Computed values

formula  space group  functional  bulk modulus K [GPa]
Sc3Ga5  Pnma  DFT-r2SCAN  86
Ti5In4Ga  P4/mmm  DFT-r2SCAN  101
Sr5Bi3F  I4/mcm  r2SCAN+rVV10  34
tetragonal Rh2TiGe  I4/mmm, No. 139  DFT-r2SCAN  222
hexagonal rubidium disulfide  P-62m, No. 189  r2SCAN+rVV10  20
BaCo(SeO4)2  R-3  r2SCAN+U  54
orthorhombic MnThSe3  Cmcm, No. 63  DFT-r2SCAN  71
tetragonal Sr8Rh3TaO16  I-4, No. 82  DFT-r2SCAN  138
trigonal Ca6IrAu  P-31c, No. 163  DFT-r2SCAN  24
tetragonal LaAu2InAl  P4/nmm, No. 129  DFT-r2SCAN  94
GdSi2  I41/amd  DFT-r2SCAN  89
trigonal Mg2Ga2Se3S2  P-3m1, No. 164  r2SCAN+rVV10  42
cubic MgCoNiGa  F-43m, No. 216  DFT-r2SCAN  127
trigonal NiGeTeO6  P-31c, No. 163  r2SCAN+U  160
AgCrSnSe4  Imma  DFT-r2SCAN  65
orthorhombic Y2NiPtSi4  Amm2, No. 38  DFT-r2SCAN  133
tetragonal Sr2Pt4As2P  I-4m2, No. 119  DFT-r2SCAN  117
tetragonal Cu4Al  I4/m, No. 87  DFT-r2SCAN  154
Pd5Cu2In  I4/mmm  DFT-r2SCAN  165
monoclinic Ti2CoPt  P2/m, No. 10  DFT-r2SCAN  170
W4O4(PO4)5  Cc  r2SCAN+U  55
tetragonal Ca2AgAu3Sn4  P-4m2, No. 115  DFT-r2SCAN  70
rhombohedral Ba4Mn3ZrO12  R-3m, No. 166  r2SCAN+U  134
tetragonal HfIrAl5  P4/mmm, No. 123  DFT-r2SCAN  130
trigonal LaScZn2Al2  P-3m1, No. 164  DFT-r2SCAN  74
CrNi2Si3  Pmc21  DFT-r2SCAN  193
VCr3Pd12  P4/mmm  DFT-r2SCAN  171
monoclinic AgAuTeS3  P21/m, No. 11  DFT-r2SCAN  34
monoclinic BaFe4InO7  P21, No. 4  r2SCAN+U  122
orthorhombic SrMgAgIn2  Imm2, No. 44  DFT-r2SCAN  46
tetragonal HfPd6Ga  P4/mmm, No. 123  DFT-r2SCAN  183
cubic KZn13  Fm-3c, No. 226  DFT-r2SCAN  77